Simulation summary

When a shorted capacitor of wurtzite Al0.86Sc0.14N (0001) between Rh(111) electrodes (8 cation planes thick, ordered alloy with zigzag chains of the rarer cation, fcc Rh strained to fit the film, abrupt single-domain model, planes counted from the interface that the polarization points away from) is calculated with r2SCAN+rVV10 (remark: not checked against measurements), the density of states at the Fermi level in cation plane 1 is 0.019 per eV per cation, the density of states at the Fermi level in cation plane 2 is 0.0020 per eV per cation, the density of states at the Fermi level in cation plane 3 is 0.00022 per eV per cation, the density of states at the Fermi level in cation plane 4 is 5.1e-05 per eV per cation, the density of states at the Fermi level in cation plane 5 is 0.00015 per eV per cation and the density of states at the Fermi level in cation plane 6 is 0.00089 per eV per cation.
When SiGe (F-43m) with Mg on 6.25% of the Ge sites (1.5×10²¹ cm⁻³) (ordered alloy, periodic array of neutral dopants, at the undoped r2SCAN lattice, no spin-orbit coupling) is calculated with TASK on r2SCAN geometries (remark: not checked against measurements), the shift of the valence band edge on doping (aligned at the host's cores) is 0.476 eV, the spectral weight kept by the valence band edge is 75 %, the share of the valence band edge on Mg is 2.7 %, the shift of the conduction band edge on doping (aligned at the host's cores) is 0.158 eV, the spectral weight kept by the conduction band edge is 94 % and the share of the conduction band edge on Mg is 0.7 %.
When an α-In2Se3-type single layer of AlInSe2Te whose five atomic planes run Se, Al, Te, In, Se from the bottom up (relaxed from polar initial positions, fourfold metal on the lower side, sixfold on the upper) is calculated with r2SCAN+rVV10 (remark: another form is lower than the polar one), the lattice constant is 3.991 Å.
We ran HSE06 on a complex of interstitial nitrogen and a substitutional niobium impurity at the hafnium site (N_i–Nb_Hf) in baddeleyite-type HfO2 (charge +1, spin 1/2, about C1 symmetry, nucleus: Nb with 7 O at 1.98 to 2.29 Å and 1 N at 2.09 Å, part of the defect, 2.09 Å from the atom with the most spin) (remark: transition-metal guests' couplings missed their lab check; this charge is never the stable one) and found that its principal ⁹³Nb hyperfine value (smallest in size) is -21.0 MHz, its principal ⁹³Nb hyperfine value (middle in size) is -26.5 MHz, its principal ⁹³Nb hyperfine value (largest in size) is -30.1 MHz and its core-polarization part of the isotropic ⁹³Nb hyperfine coupling is 1.42 MHz.
When CaTiO3 in the perovskite structure with 3 Nd and 3 Al substituting for Ca and Ti, respectively, per 8 f.u. (single stress-free SQS, space group P1, pseudocubic axes a ≤ b ≤ c, single-domain response at 0 K and constant strain) is calculated with r2SCAN+rVV10 with PBEsol's Born charges and ε∞ (remark: this method missed its lab check; the perovskite cell's tilts and polarity may come from its cation order; the cell is polar, so this may be a frozen ferroelectric's response; r2SCAN+rVV10 overestimates undoped CaTiO3's permittivity), the lowest principal static permittivity is 38.4, the middle principal static permittivity is 60.5 and the highest principal static permittivity is 69.6.
We ran r2SCAN on an O atom (bonded to 2 In and 1 Ga at 1.93 to 2.13 Å) in amorphous In-Ga oxide (In:Ga = 1:5) (defect-free, quenched sample 7) (remark: such values missed their lab check; a learned potential made the glass; the sign means little, as η is near 1) and found that its quadrupole coupling C_Q of ¹⁷O is -5.18 MHz and its field-gradient asymmetry η is 0.95.
We ran r2SCAN+rVV10 on the band of the O-H stretch of OH bonded to Hf and Si (one mode per cell) at the reacting site after the step Hf-O-H* + ZnEt2 → Hf-O-ZnEt* + C2H6 (earlier: HfCl4 binds at O-H and loses Cl as HCl, then H2O replaces the grafted group's Cl with OH, releasing HCl (three times)) on α-cristobalite SiO2(101) with 4.9 single silanols per nm² (1.6 nm² cell) (remark: the product may have lower forms) and found that its mean length of the stretching bonds is 0.971 Å and its Cartesian force constant between the bond's two atoms (along the bond) is 45.5 eV/Å².
We ran rev-vdW-DF2 on an ordered monolayer of the amine C6H7N (R-NH2 → RNH2*, R = phenyl) on pristine (0001) surface of hexagonal La2O3 (remark: not checked against measurements; a small difference, which magnifies errors) and found that its reaction energy per added molecule (on going from 2.99 to 3.74 per nm², negative if favourable) is -1.0 eV and its reaction energy per added molecule (on going from 3.74 to 4.99 per nm², negative if favourable) is -0.2 eV.